Computed values

| formula | case | theory | remark | energy difference between final and initial states, E_f − Ei [eV] |
|---|---|---|---|---|
| •Si≡O3 defect near the SiO2/Si(110) interface | 4.3 Å into the amorphous SiO2 from interface 2, total charge 0, reaction: Si• + H2 → Si-H + H | DFT-HSE06 | one path at one site in one model; the reactants have a lower arrangement; the products have a lower arrangement; this method missed its lab check | 0.15 |
| regular Ge-Ge bond near the nitrided GeO2/Ge(001) interface | 1.1 Å into the Ge from interface 2, total charge 0, reaction: among the atoms of Ge-Ge + HF, a step that breaks Ge-Ge and F-H and forms Ge-H, Ge-H and Ge-F | r2SCAN+rVV10 | one path at one site in one model; not checked against measurements | 0.55 |
| regular Al-O bond near the interface of Al2O3 on GaN(0001) | 1.6 Å into the amorphous Al2O3 from interface 1, the Ga face, (0001), of GaN against Al2O3, total charge 0, reaction: among the atoms of Al-O + HF, a step that breaks O-Al, Al-O and O-Al and forms Ga-O, O-Al, O-Al, O-Al, Al-O and Al-F | RPBE | one path at one site in one model; not checked against measurements | -0.15 |
| regular Si-Si bond near the interface of SiO2 on relaxed Si0.25Ge0.75(001) | 0.7 Å into the Si0.25Ge0.75 from interface 2, total charge 0, reaction: Si-Si + H2 → Si-H + H-Si | RPBE | one path at one site in one model; not checked against measurements | -0.35 |
| missing O atom near the interface of amorphous SiO2 with amorphous InGaZnO4, atomistic model 2 | 1.8 Å into the amorphous SiO2 from interface 1, total charge +1, reaction: among the atoms of Si-H-Si, a step that breaks In-O, In-O, Zn-O, O-Si and Si-H and forms In-O, In-O, Si-Si and O-H | DFT-r2SCAN | one path at one site in one model; the products have a lower arrangement; not checked against measurements | 1.78 |
| near-interfacial As DB backed by one Al and two Ga in the Al2O3/GaAs(001) heterostructure (As-terminated substrate) | 1.0 Å into the GaAs from interface 2, the lower As-terminated (001) face of GaAs against Al2O3, total charge +1, reaction: As-H + H on an anion → bare As + H2 | HISS | one path at one site in one model; the bonds that change differ from those named; an end point may not be fully relaxed; the path dips below its start; the reactants have a lower arrangement; not checked against measurements | -1.76 |
| regular indium-oxygen bond near the interface of amorphous Al2O3 on amorphous In3GaZn2O8 | 3.3 Å into the amorphous In3GaZn2O8 from interface 2, total charge 0, reaction: In-O + H2 → In-H + H-O | DFT-r2SCAN | one path at one site in one model; the bonds that change differ from those named; an end point may not be fully relaxed; the path dips below its end; not checked against measurements | 0.07 |
| a Si dangling bond (backed by two O and one Si) near the interface of SiO2 on Si0.75Ge0.25(110) strained to Si | 1.4 Å into the amorphous SiO2 from interface 1, total charge 0, reaction: Si• + H2O → Si-OH + H | DFT-r2SCAN | one path at one site in one model; the released atom ends up bonded, not free; an end point may not be fully relaxed; the path dips below its start; not checked against measurements | -0.67 |
| regular hafnium-oxygen bond near the interface of amorphous HfO2 on amorphous In3GaZn2O8 | 1.7 Å into the amorphous HfO2 from interface 1, total charge 0, reaction: among the atoms of Hf-O + H2, a step that breaks Zn-O and H-H and forms In-H, Zn-O and O-H | DFT-HSE06 | one path at one site in one model; not checked against measurements | -0.23 |
| V_O near the m-HfO2(001)/a-SiO2 interface | 2.2 Å into the amorphous SiO2 from interface 1, total charge 0, reaction: Si-Si + H2 → Si-H + H-Si | DFT-HSE06 | one path at one site in one model; an end point may not be fully relaxed; may include a change elsewhere in the stack; the path dips below its end; not checked against measurements | -0.53 |
| a C dangling bond (backed by three Si) near the interface of SiO2 on the polar faces of 4H-SiC | 0.8 Å into the 4H-SiC from interface 2, the C face, (000-1), of 4H-SiC against SiO2, total charge +1, reaction: among the atoms of C-H + H on an anion, a step that breaks C-H and C-H and forms H-H | DFT-HSE06 | one path at one site in one model; this method missed its lab check | 2.03 |
| N dangling bond (backed by two Si) near the interface of Si3N4 on the polar faces of Al0.25Ga0.75N | 3.3 Å into the amorphous Si3N4 from interface 2, the N face, (000-1), of Al0.25Ga0.75N against Si3N4, total charge 0, reaction: N• + H2 → N-H + H | LC-ωPBE | one path at one site in one model; the released atom ends up bonded, not free; an end point may not be fully relaxed; the path dips below its end; the reactants have a lower arrangement; not checked against measurements | -1.76 |